Calculated properties

PBEsol gives ScInO2Se (P2/m) an O-site bond length averaged over the 3 nearest neighbours of 2.098 angstrom.